Simulation summary

We ran BEEF-vdW on rev-vdW-DF2 geometries on an ordered monolayer of the carboxylic acid C12H25NO2 (R-COOH → RCOO* + H*, R = 11-aminoundecyl, H* on a surface anion) on adsorbate-free Cu2O(111) (remark: not checked against measurements; a non-stoichiometric surface may be more stable; a small difference, which magnifies errors; at one density or more, not every molecule is bonded to the surface; at one density or more, protons moved, so the layer isn't quite the equation's product; at one density or more, includes a rearrangement of the surface) and found that its reaction energy per added molecule (on going from 3.23 to 4.84 per nm², negative if favourable) is -1.2 eV.
When an ordered monolayer of the thiol C11H24OS (R-SH → RS* + H*, R = 11-hydroxyundecyl, H* on a surface anion) on pristine (-111) facet of monoclinic-phase ZrO2 is calculated with optB88-vdW on rev-vdW-DF2 geometries (remark: not checked against measurements; a small difference, which magnifies errors; at one density or more, protons moved, so the layer isn't quite the equation's product), the reaction energy per added molecule (on going from 2.25 to 4.51 per nm², negative if favourable) is -2.3 eV.
When an ordered monolayer of the aminosilane C11H19NSi (O-H* + R-SiMe2(NMe2) → O-SiMe2R* + HNMe2, R = benzyl) on hydroxylated α-quartz SiO2(0001) (9.7 geminal silanols/nm²) is calculated with BEEF-vdW on rev-vdW-DF2 geometries (remark: not checked against measurements; a small difference, which magnifies errors), the reaction energy per added molecule (on going from 1.95 to 2.44 per nm², negative if favourable) is -0.6 eV and the reaction energy per added molecule (on going from 2.44 to 3.25 per nm², negative if favourable) is 1.8 eV.
We ran optB88-vdW on rev-vdW-DF2 geometries on an ordered monolayer of the amine C12H27N (R-NH2 → RNH2*, R = dodecyl) on unmodified nickel (111) (remark: not checked against measurements; a small difference, which magnifies errors) and found that its reaction energy per added molecule (on going from 3.85 to 4.81 per nm², negative if favourable) is -2.1 eV and its reaction energy per added molecule (on going from 4.81 to 5.50 per nm², negative if favourable) is -1.7 eV.